Simulation summary

barium titanate (BaTiO3) in C222_1, No. 20, ε_biax = +2.4% in the (001) plane by HSEsol => calculated band gap 3.5 eV; vs experiment: BaTiO3 (P4mm): band gap = 3.2 eV (undoped)